| compound | case | theory | remark | ¹⁷O QCC (C_Q) [MHz] | EFG tensor asymmetry |
|---|---|---|---|---|---|
| amorphous-phase InGaZnO4 | O atom (bonded to 2 In and 1 Ga; 3.00 Å from the defect) at an O vacancy (charge 0; the missing O was bonded to 3 In and 1 Zn; nearest metals In at 1.7 Å, Zn at 1.7 Å, In at 2.3 Å, In at 2.6 Å and Ga at 3.6 Å) | r²SCAN | such values missed their lab check; a learned potential made the glass | 5.67 | 0.10 |